RPBE ΔSCF on r2SCAN+rVV10 geometries run on bare Mo(110), O atom (bonded to C and Hf, and to Mo of the surface; one of 3 alike) of intact adsorbed Hf(OtBu)4, coverage 0.65 per nm² (remark: its lab check passed, but had no case like this) finished: core-level O 1s binding energy (from the Fermi level, calibrated to one measured line) = 531.25 eV
rev-vdW-DF2 run on bare rutile SnO2(110), ordered monolayer of the thiol C6H6S (R-SH → RS* + H*, R = phenyl, H* on a surface anion), 2.33 molecules per nm², 1 per cell (remark: not checked against measurements; sensitive to the slab's thickness) finished: reaction energy per molecule (from the uncoated surface and the gas, negative if favourable) = -2.28 eV, reaction energy per area (from the uncoated surface and the gas, negative if favourable) = -5.3 eV/nm²
r2SCAN + Landauer transport run on W at the Σ5(001) twist GB in fcc Ir, substituted for Ir, areal solute concentration 2.71 atoms/nm² (remark: this method missed its lab check on pure metals' clean boundaries; may not be converged) finished: specific resistance added to the clean boundary's = 0.128 fΩ m², specific resistance = 0.732 fΩ m², mean electron reflection probability = 59.7 %, Landauer conductance per area = 0.8160 ×10¹⁵ S/m²
PBEsol on r2SCAN geometries run on IrO2 (space group P42/mnm), dissolved Sn, rich limits set by the pure elements or spontaneous vacancies, ignoring other compounds (remark: not checked against measurements) finished: equilibrium activation energy of diffusion as an interstitial, from its most stable site (Ir-rich) = 7.38 eV, equilibrium activation energy of diffusion as an interstitial, from its most stable site (O-rich) = 10.03 eV
r2SCAN with HSE06 band edges run on cubic Ga3AlP4 (space group No. 215), aluminum-site niobium (Nb_Al), atomically ordered alloy (remark: a charge may not be stable) finished: highest stable charge = 2 e, lowest stable charge = -1 e
RPBE + harmonic transition-state theory on rescaled r2SCAN geometries and vibrations run on Ta (space group Im-3m), Br migration by the interstitial mechanism, under 1 bar each of HBr and H2, as if the solution stayed dilute and no compound formed (remark: not checked against measurements) finished: log10 of the permeability in atoms/(m s) (100 °C) = -55.9, log10 of the permeability in atoms/(m s) (400 °C) = -23.6, log10 of the permeability in atoms/(m s) (800 °C) = -8.5
rev-vdW-DF2 on r2SCAN+rVV10 geometries run on single Si atom on freestanding graphene with one C monovacancy (remark: r2SCAN+rVV10 missed the one such barrier measured; partly strain, at r2SCAN+rVV10's lattice constant) finished: energy relative to an adatom on the pristine sheet (at the transition state for passing through) = -6.82 eV
DFT (r2SCAN) run on mixed H/F-terminated Si(111) obtained by exchanging 7.8 H per nm² for F on the fully H-capped top Si atoms, one impact of a neutral 25 eV Ar atom, 0° incidence, line of flight 1.72 Å from F located 1.6 Å above the top and 1.72 Å from Si located at the top, surface temperature 0 K (remark: not checked against measurements; the slab is thin for this impact; one trajectory, not a mean) finished: lasting energy change (of the relaxed slab and whatever left it, at rest, over the untouched slab and the free projectile) = 7.64 eV